DFT-HSE06 gives Rb2Ca2AsSb in P4mm a calculated E_gap of 2.06 eV.

DD-RSH-CAM gives TePI in P3m1 a calculated E_gap of 1.12 eV.

DFT (LDA) gives Sc₃IrGa₂AlGe₂ in Amm2 a calculated E_gap of 0.00 eV.

MS1 predicts that Ba₂SrAl₂AsP₃ in Cm has a calculated E_gap of 0.58 eV.

WC predicts that Sc₃Ag₂Ir in P-3m1 has a calculated E_gap of 0.00 eV.

Experimentally, unstrained TiO2 (anatase, I41/amd) has a band gap of 3.2 eV. DFT-HSE06 predicts that TiO₂ in Pna2₁ ([010] axis strained uniaxially by -1%) has a calculated E_gap of 4.96 eV.

vdW-DF3-opt1 predicts that Mg2ZnI6 in C2/m (on the lattice of Mg2CdI6) has a calculated E_gap of 2.32 eV.

PBEsol+SOC predicts that CdLaSn in P6₃/mmc has a calculated E_gap of 0.00 eV.